Calculated properties

Crystal	Space group	Functional	Mean atomic volume [Å^3/atom]
PbSiF₆	R-3m	GGA-PBE	12.8
Ba₄SbSe₂	Cmmm	r2SCAN+rVV10	43.4